Calculated properties

formula & symmetry & system & functional & remark & result & experimental value \\
\hline
Cu$_2$CoSn & F$\bar{4}$3m & - & rev-vdW-DF2 & - & calculated band gap 0.00 eV & - \\
Re3Ge & Pm-3n & - & LDA (VWN) & - & density of states within about 0.2 eV of the Fermi level 0.925 states/eV per atom & - \\
In$_5$GaAs$_2$Sb$_4$ & Cm & +1% biaxial (010) strain at constant perpendicular cell length & optPBE-vdW & - & calculated band gap 0.00 eV & - \\
Zr$_6$GeBi$_2$ & P$\bar{6}$2c & - & MACE-MPA-0 (machine-learned potential) & - & shear modulus (Hill average) 51.32 GPa; Young's modulus (Hill average) 132.4 GPa; highest zone-centre vibration of the computed cell 222.2 cm⁻¹; energy relative to the P-62m order with 50% unlike pairs 135.2 meV/atom; Poisson's ratio (Hill average) 0.290; longitudinal speed of sound in a polycrystal 4.525 km/s & - \\
VTe$_3$ & Cmcm & under 1 GPa & rev-vdW-DF2 & - & volume 24.2 Å³/atom & - \\
beta-cristobalite SiO2 & I-42d & +2.4% biaxial strain in the (100) plane & HSE06+BSE & - & binding energy of the lowest direct exciton 1.345 eV; refractive index at 589 nm with excitons 1.503 & unstrained SiO2 (quartz, P3121): refractive index = 1.553 (at 589.3 nm, 293 K); unstrained SiO2 (α-quartz, P3121): exciton binding energy = 0.6 eV (single crystal, approximate, absorption edge minus first exciton peak) \\
Mg$_3$CdZn$_3$O$_7$ & R3m & - & MS1 & doubtful: it includes the strain energy of another functional's geometry & energy of formation -1.91 eV/atom & - \\
ScV$_2$BSi & Cmcm & - & DFT-PBE & - & largest spin moment on one atom 0.000 μB & - \\
NbSnPtTe$_6$ & R3 & -2% biaxial strain parallel to (0001) & HISS & - & density of states within about 0.2 eV of the Fermi level 0.363 states/eV per atom & - \\
Cu$_4$AgAl$_5$ & P4/mmm & uniaxial strain ε = +1.2% along [110] & r2SCAN+SOC & - & density of states within about 0.2 eV of the Fermi level 0.284 states/eV per atom & - \\
Mg$_2$Cu$_3$ZnS$_6$ & P2/m & - & r2SCAN+D3(BJ) & doubtful: it includes the strain energy of another functional's geometry & energy of formation -0.79 eV/atom & - \\
C$_{30}$H$_{36}$Br$_2$N$_2$O$_4$ & P$\bar{1}$ & - & rVV10 & doubtful: the cell isn't fully relaxed & lowest optical phonon at the zone centre (negative if imaginary) 30.28 cm⁻¹ & - \\
Sc$_3$RhPd$_2$Ga$_3$ & P$\bar{6}$2m & - & OFR2 & doubtful: it includes the strain energy of another functional's geometry & energy of formation -0.87 eV/atom & - \\
YAB (YAl3B4O12) & R32 & at 12 GPa & HLE17 & doubtful & hole mass (harmonic mean over directions) 9.010 m_e & - \\
Co$_7$Fe & Imm2 & - & MACE-MPA-0 (machine-learned potential) & - & lowest optical phonon at the zone centre (negative if imaginary) 93.05 cm⁻¹ & - \\
LiCuSnTe$_3$ & P2$_1$/m & - & PET-OMAD-S (machine-learned potential) & without LO-TO splitting & top optical phonon 244 cm-1 & - \\
tetragonal zinc metaborate & I4/m, no. 87 & - & r2SCAN+D3(BJ) & - & hole mass (harmonic mean over directions) 1.775 m_e & - \\
FeIr2Zn & P4/mmm & +2% biaxial strain in the (001) plane & WC & - & net moment 0.00 μB/atom & - \\
InGa$_3$AlSb$_5$ & Cm & - & LAK & - & calculated band gap 0.45 eV & - \\
CsRbCd$_2$Bi$_2$ & P4mm & same cell size and shape as CsRbMg$_2$Bi$_2$ & DFT-HSE06 & - & calculated band gap 0.00 eV & - \\
PtRhCo$_8$ & P4/m & +2% biaxial strain parallel to (001) & DFT-PBEsol & - & volume 11.5 Å³/atom & - \\
Zn$_{3}$HgBeS$_{5}$ & #44 & - & DD-r2SCANH & - & calculated smallest direct gap 2.851 eV & - \\
ScSbIn$_2$O$_6$ & R3 & - & DFT-HSE06 & - & calculated band gap 2.42 eV & - \\
LiRhCo$_2$C & P4/mmm & - & DFT-PBEsol & - & volume 10.8 Å³/atom & - \\